YScGe$_2$O$_7$ (C2, monoclinic) by HSE06 -> heat of formation -2.71 eV atom⁻¹
CdHg$_2$ZnS$_4$ (Cm, monoclinic) by r2SCAN+rVV10 (remark: doubtful: it includes the strain energy of another functional's geometry) -> heat of formation -0.58 eV atom⁻¹
Ga$_2$AlAsP$_4$ (Amm2, orthorhombic) by MS1 -> heat of formation -0.19 eV atom⁻¹
Sn2Si3 (R3m) by r2SCAN -> heat of formation 0.15 eV atom⁻¹
W2NbRu2Cu (P4mm) by r2SCAN -> heat of formation 0.13 eV atom⁻¹
kesterite Cu2ZnGeS4 (I-4) by r2SCAN -> heat of formation -0.58 eV atom⁻¹
Sn$_7$Se$_4$Te$_3$ (R3m, rhombohedral) by MACE-MPA-0 (machine-learned potential) -> heat of formation -0.38 eV atom⁻¹
La$_4$C$_4$S$_3$O (Cm, monoclinic) by r2SCAN -> heat of formation -1.53 eV atom⁻¹
LiMg$_3$La$_2$Pd$_4$ (C222, orthorhombic) by PET-MAD-S 1.6 (machine-learned potential) -> heat of formation -0.66 eV atom⁻¹
NaLiCa$_2$AsP (Pm, monoclinic) by r2SCAN -> heat of formation -1.07 eV atom⁻¹
B$_3$AlAsSb$_3$ (P3m1, trigonal) by PBEsol -> heat of formation 0.37 eV atom⁻¹
GaAl$_2$P$_2$Sb (I$\bar{4}$m2, tetragonal) by PBEsol -> heat of formation -0.31 eV atom⁻¹
MoPt (P2$_1$/m, monoclinic) by HSE06 (remark: doubtful: it includes the strain energy of another functional's geometry) -> heat of formation -0.19 eV atom⁻¹
CdInAlTe$_4$ (I$\bar{4}$, tetragonal) by HSE06 -> heat of formation -0.56 eV atom⁻¹
Pt$_2$SSe (P$\bar{4}$m2, tetragonal) by TM -> heat of formation -0.24 eV atom⁻¹
K$_2$SnHfSe$_4$ (P2/m, monoclinic) by SevenNet-l3i5 (machine-learned potential) -> heat of formation -1.12 eV atom⁻¹
WRuCoNi (Pmmm, orthorhombic) by rev-vdW-DF2 (remark: doubtful: it includes the strain energy of another functional's geometry) -> heat of formation -0.04 eV atom⁻¹
PtAl$_6$Si$_2$ (P$\bar{6}$2m, hexagonal) by rVV10 -> heat of formation -0.20 eV atom⁻¹
Mg$_2$Au$_3$Zn$_3$ (Amm2, orthorhombic) by HSE06 (remark: doubtful: it includes the strain energy of another functional's geometry) -> heat of formation -0.31 eV atom⁻¹
Cu$_2$C$_4$N$_2$H$_4$IBr (P1, triclinic) by rVV10 -> heat of formation -0.16 eV atom⁻¹
KSnFI2 (P21/m) by PBEsol+D3 (remark: doubtful: it includes the strain energy of another functional's geometry) -> heat of formation -1.68 eV atom⁻¹
KNaYScTe4 (P2/m) by SOGGA (remark: doubtful: it includes the strain energy of another functional's geometry) -> heat of formation -1.20 eV atom⁻¹
CuAgSn8 (C222) by r2SCAN -> heat of formation 0.14 eV atom⁻¹
CsRb2P (Fm-3m) by MS2 -> heat of formation -0.17 eV atom⁻¹